{"formula": "NaHgBiBr3Cl3", "sg": "P1", "xc": "MACE-MPA-0 (machine-learned potential)", "polycrystalline shear modulus in the Voigt-Reuss-Hill approximation [GPa]": 3.79, "isotropic Young's modulus in the Voigt–Reuss–Hill (VRH) scheme [GPa]": 9.63, "isotropic Poisson ratio (VRH)": 0.270, "isotropic aggregate VP [km s⁻¹]": 1.725, "transverse elastic wave velocity in the polycrystal [km s⁻¹]": 0.968, "elastic-constant Debye temperature TD [K]": 97.55}
{"formula": "ZnZr6Sn", "sg": "P-6m2, No. 187", "xc": "r2SCAN", "remark": "doubtful", "ρ(300 K) [μΩ cm]": 76}
{"formula": "TiNb3C4", "sg": "Pm-3m, No. 221", "xc": "HSE06", "heat of formation [eV per atom]": -0.8}
{"formula": "TlAg2InCl6", "sg": "R-3, No. 148", "xc": "r2SCAN", "direction-averaged optical dielectric constant": 3.267, "static refractive index n(0) averaged over directions": 1.808}
{"formula": "Tl2CdSnTe3Se", "sg": "Cm", "xc": "PBEsol", "heat of formation [eV per atom]": -0.2}
{"formula": "Hf5TiS6", "sg": "P-62m, No. 189", "case": "-1% biaxial strain in the (0001) plane", "xc": "r2SCAN", "electronic density of states near the Fermi level (within about 0.4 eV) [states/eV per atom]": 0.129, "strain-induced change in total energy [meV per atom]": 2.949, "avg. in-plane stress (+ = tension) [GPa]": -2.858}
{"formula": "ZnAl2SnO6", "sg": "R3, No. 146", "xc": "HSE06", "theoretical minimum direct band gap [eV]": 4.576}
{"formula": "TaNi5", "sg": "Cmmm", "case": "-0.75% biaxial strain in the (001) plane", "xc": "r2SCAN", "maximum first-shell bond length around tantalum [Å]": 2.562, "(001) out-of-plane strain [%]": 0.864}